{"formula": "Au₂AgSn", "sg": "#187", "xc": "MACE-MPA-0 (machine-learned potential)", "remark": "without LO-TO splitting", "top zone-centre optical mode [cm-1]": 146}
{"formula": "AlB2-type ZrB₂", "xc": "PET-OMAD-S (machine-learned potential)", "remark": "without LO-TO splitting", "top zone-centre optical mode [cm-1]": 740}
{"formula": "hexagonal NbB₂", "case": "uniaxial [11-20] strain of +2%", "xc": "DFT (PBEsol)", "remark": "without LO-TO splitting", "top zone-centre optical mode [cm-1]": 802}
{"formula": "Be2C", "sg": "Fm-3m", "xc": "DFT (PBE)", "remark": "without LO-TO splitting", "top zone-centre optical mode [cm-1]": 694}